Simulation summary

gaseous Cr(CO)4(PF3) (name: tetracarbonyl(trifluorophosphine)chromium) was studied in G0W0@ωB97X-D3(BJ)//ωB97X-D3(BJ) (remark: not checked against measurements), where its binding energy of the occupied level numbered 1 from the HOMO, degenerate sets counted once equals 8.1 eV, its binding energy of the occupied level numbered 2 from the HOMO, degenerate sets counted once equals 8.4 eV, its binding energy of the occupied level numbered 3 from the HOMO, degenerate sets counted once equals 12.6 eV, its binding energy of the occupied level numbered 4 from the HOMO, degenerate sets counted once equals 14.3 eV, its binding energy of the occupied level numbered 5 from the HOMO, degenerate sets counted once equals 14.3 eV and its binding energy of the occupied level numbered 6 from the HOMO, degenerate sets counted once equals 14.7 eV.

gaseous SiPhCl2 (name: dichloro(phenyl)silicon) was studied in G0W0@ωB97X-D3(BJ)//ωB97X-D3(BJ) (remark: not checked against measurements), where its binding energy of the occupied level numbered 1 from the HOMO, degenerate sets counted once equals 8.3 eV, its binding energy of the occupied level numbered 2 from the HOMO, degenerate sets counted once equals 9.6 eV, its binding energy of the occupied level numbered 3 from the HOMO, degenerate sets counted once equals 9.9 eV, its binding energy of the occupied level numbered 4 from the HOMO, degenerate sets counted once equals 11.5 eV, its binding energy of the occupied level numbered 5 from the HOMO, degenerate sets counted once equals 11.8 eV and its binding energy of the occupied level numbered 6 from the HOMO, degenerate sets counted once equals 11.8 eV.

gaseous GeFBr3 (name: tribromofluorogermane) was studied in G0W0@ωB97X-D3(BJ)//ωB97X-D3(BJ), where its binding energy of the occupied level numbered 1 from the HOMO, degenerate sets counted once equals 11.4 eV, its binding energy of the occupied level numbered 2 from the HOMO, degenerate sets counted once equals 11.5 eV, its binding energy of the occupied level numbered 3 from the HOMO, degenerate sets counted once equals 11.9 eV, its binding energy of the occupied level numbered 4 from the HOMO, degenerate sets counted once equals 12.2 eV, its binding energy of the occupied level numbered 5 from the HOMO, degenerate sets counted once equals 13.5 eV and its binding energy of the occupied level numbered 6 from the HOMO, degenerate sets counted once equals 15.7 eV.

gaseous VF5 (name: vanadium pentafluoride) was studied in G0W0@ωB97X-D3(BJ)//ωB97X-D3(BJ) (remark: not checked against measurements), where its binding energy of the occupied level numbered 1 from the HOMO, degenerate sets counted once equals 15.1 eV, its binding energy of the occupied level numbered 2 from the HOMO, degenerate sets counted once equals 15.4 eV, its binding energy of the occupied level numbered 3 from the HOMO, degenerate sets counted once equals 16.3 eV, its binding energy of the occupied level numbered 4 from the HOMO, degenerate sets counted once equals 16.9 eV, its binding energy of the occupied level numbered 5 from the HOMO, degenerate sets counted once equals 17.5 eV and its binding energy of the occupied level numbered 6 from the HOMO, degenerate sets counted once equals 18.1 eV.

Within G0W0@ωB97X-D3(BJ)//ωB97X-D3(BJ), gaseous Ru(CO)3(NH3) (name: amminetricarbonylruthenium) (remark: not checked against measurements) is found to have a binding energy of the occupied level numbered 1 from the HOMO, degenerate sets counted once of 7.3 eV, a binding energy of the occupied level numbered 2 from the HOMO, degenerate sets counted once of 7.6 eV, a binding energy of the occupied level numbered 3 from the HOMO, degenerate sets counted once of 8.2 eV, a binding energy of the occupied level numbered 4 from the HOMO, degenerate sets counted once of 9.2 eV, a binding energy of the occupied level numbered 5 from the HOMO, degenerate sets counted once of 13.2 eV and a binding energy of the occupied level numbered 6 from the HOMO, degenerate sets counted once of 13.7 eV.

Within G0W0@ωB97X-D3(BJ)//ωB97X-D3(BJ), gaseous InCl3(CO) (name: carbonyltrichloroindium) is found to have a binding energy of the occupied level numbered 1 from the HOMO, degenerate sets counted once of 11.8 eV.

Within G0W0@ωB97X-D3(BJ)//ωB97X-D3(BJ), gaseous Ru(CO) (name: carbonylruthenium) (remark: not checked against measurements) is found to have a binding energy of the occupied level numbered 1 from the HOMO, degenerate sets counted once of 7.3 eV, a binding energy of the occupied level numbered 2 from the HOMO, degenerate sets counted once of 7.7 eV, a binding energy of the occupied level numbered 3 from the HOMO, degenerate sets counted once of 8.2 eV, a binding energy of the occupied level numbered 4 from the HOMO, degenerate sets counted once of 8.9 eV, a binding energy of the occupied level numbered 5 from the HOMO, degenerate sets counted once of 14.5 eV and a binding energy of the occupied level numbered 6 from the HOMO, degenerate sets counted once of 17.7 eV.

Within G0W0@ωB97X-D3(BJ)//ωB97X-D3(BJ), gaseous GeClI (name: chloroiodogermylene) is found to have a binding energy of the occupied level numbered 1 from the HOMO, degenerate sets counted once of 9.7 eV, a binding energy of the occupied level numbered 2 from the HOMO, degenerate sets counted once of 10.0 eV, a binding energy of the occupied level numbered 3 from the HOMO, degenerate sets counted once of 10.2 eV, a binding energy of the occupied level numbered 4 from the HOMO, degenerate sets counted once of 12.3 eV, a binding energy of the occupied level numbered 5 from the HOMO, degenerate sets counted once of 12.7 eV and a binding energy of the occupied level numbered 6 from the HOMO, degenerate sets counted once of 16.7 eV.

Within G0W0@ωB97X-D3(BJ)//ωB97X-D3(BJ), gaseous SiH2(OSiH3) (name: dihydrido(siloxo)silicon) (remark: not checked against measurements) is found to have a binding energy of the occupied level numbered 1 from the HOMO, degenerate sets counted once of 8.6 eV, a binding energy of the occupied level numbered 2 from the HOMO, degenerate sets counted once of 11.8 eV, a binding energy of the occupied level numbered 3 from the HOMO, degenerate sets counted once of 12.1 eV, a binding energy of the occupied level numbered 4 from the HOMO, degenerate sets counted once of 12.3 eV, a binding energy of the occupied level numbered 5 from the HOMO, degenerate sets counted once of 12.8 eV and a binding energy of the occupied level numbered 6 from the HOMO, degenerate sets counted once of 14.1 eV.

Within G0W0@ωB97X-D3(BJ)//ωB97X-D3(BJ), gaseous GaCl2(dmp) (name: dichloro(3-dimethylaminopropyl)gallium) is found to have a binding energy of the occupied level numbered 1 from the HOMO, degenerate sets counted once of 9.7 eV.

Within G0W0@ωB97X-D3(BJ)//ωB97X-D3(BJ), gaseous W(CO)5(py) (name: pentacarbonyl(pyridine)tungsten) (remark: not checked against measurements) is found to have a binding energy of the occupied level numbered 1 from the HOMO, degenerate sets counted once of 7.2 eV, a binding energy of the occupied level numbered 2 from the HOMO, degenerate sets counted once of 7.6 eV, a binding energy of the occupied level numbered 3 from the HOMO, degenerate sets counted once of 10.6 eV, a binding energy of the occupied level numbered 4 from the HOMO, degenerate sets counted once of 11.5 eV, a binding energy of the occupied level numbered 5 from the HOMO, degenerate sets counted once of 11.9 eV and a binding energy of the occupied level numbered 6 from the HOMO, degenerate sets counted once of 13.3 eV.

gaseous SiH3(SMe) (name: (methanethiolato)silane) was studied in G0W0@ωB97X-D3(BJ)//ωB97X-D3(BJ), where its binding energy of the occupied level numbered 1 from the HOMO, degenerate sets counted once equals 9.4 eV, its binding energy of the occupied level numbered 2 from the HOMO, degenerate sets counted once equals 11.2 eV, its binding energy of the occupied level numbered 3 from the HOMO, degenerate sets counted once equals 12.4 eV, its binding energy of the occupied level numbered 4 from the HOMO, degenerate sets counted once equals 12.9 eV, its binding energy of the occupied level numbered 5 from the HOMO, degenerate sets counted once equals 13.5 eV and its binding energy of the occupied level numbered 6 from the HOMO, degenerate sets counted once equals 15.3 eV.